Calculated properties

Within WC, hexagonal aluminum diboride(11-20) [P6/mmm, no. 191] (4.5 Å thick layer) (remark: doubtful) is found to have a work function φ of 5.00 eV.